Computed values

At the PBE level, ordered CdTe0.5Se0.5 in #115 (-1.5% biaxial strain in the (001) plane) (remark: without LO-TO splitting) shows an ω_max(Γ) of 157 cm⁻¹.